Calculated properties

When monoclinic Lu3Pd6Ag2Au (C2/m) is calculated with AM05 (remark: doubtful: it includes the strain energy of another functional's geometry), the heat of formation is -0.8 eV per atom.
When CdHg4Zn3S8 (R3m) is calculated with r2SCAN+D3(BJ) (remark: doubtful: it includes the strain energy of another functional's geometry), the heat of formation is -0.6 eV per atom.